DFT results

| compound | symmetry | system | experiment | functional | computed smallest direct gap [eV] |
|---|---|---|---|---|---|
| Nb2O5 | I4/mmm | at 1.5 GPa | Nb2O5 (orthorhombic, Pbam) at ambient pressure: band gap = 3.5 eV | HSE06@PBE | 2.919 |
| tetragonal Ag2NaSbS4 | I-42m | - | - | HSE06@PBE | 1.704 |
| zinc blende Si0.5Ge0.5 | - | +1.8% shear strain between [110] and [001] | - | GFN1-xTB (tight binding) | 1.802 |
| Y2Si3O9 | P63/mcm | - | - | HSE06@PBE | 6.728 |